Crystal  Space group  System  Theory  Remark  Result
Fe2Co3Ni4  C2/m  -  hybrid DFT (HSE06)  -  density of states within about 0.2 eV of the Fermi level 0.273 states/eV per atom; spin polarisation near the Fermi level -27.74 %; largest spin moment on one atom 3.308 μB
In4PAsBi2  Amm2  -  optPBE-vdW  -  shear modulus (Hill average) 15.15 GPa; Young's modulus (Hill average) 40.09 GPa; highest zone-centre vibration of the computed cell 244.6 cm⁻¹; Poisson's ratio (Hill average) 0.323; longitudinal speed of sound in a polycrystal 3.113 km/s; transverse speed of sound in a polycrystal 1.592 km/s
Zr2Sb  I4/mmm  -  DFT (PBEsol)  -  formation energy -0.7 eV per atom
Rb2SnSb2  C2/c  Te substituting for Sb, 1 in 12  DFT (r2SCAN)  -  net spin moment of the cell 1 μB; largest spin moment on one atom 0.095 μB
Ta2NbSbO10  Cm  -  DFT (r2SCAN)  -  lattice constant a 7.714 Å; lattice constant b 7.676 Å; lattice constant c 6.830 Å; β of the conventional cell 107.4 °
Ga6SbAs5  P31m  Vac_As^× center (site 1 of 2), 36-atom simulation cell, with respect to the elemental phases  SevenNet-0 (machine-learned potential)  -  formation energy 2.3 eV
Al3PAs2  I-4m2  Zn substituting for Al (next to 2 As and 2 P), 1 in 15  DFT (PBEsol)  -  substitution energy 1.4 eV
GaAl4N5  I-4  (100) slab, 13.9 Å thick  TASK  -  electron affinity 3.8 eV
RuPSe  P2_1/c  (010) slab, 5.9 Å thick  sX-LDA  -  calculated smallest direct gap 0.773 eV
scheelite-type strontium molybdate  -  K_Sr center, 1/8 substitution  hybrid DFT (HSE06)  -  calculated widest gap near the Fermi level 4.971 eV; calculated gap between filled and empty levels 0.000 eV; net spin moment of the cell 1 μB; largest spin moment on one atom 0.104 μB
niobium(III) oxide (Nb2O3)  C2/c  (001) slab, 9.2 Å thick  r2SCAN+D3(BJ)-ATM  doubtful: it includes the strain energy of another functional's geometry  surface energy 2.1 J/m²
Ag2CuSbS4  I-42m  Cl_S center, 1/16 substitution  hybrid DFT (HSE06)  -  substitution energy -0.2 eV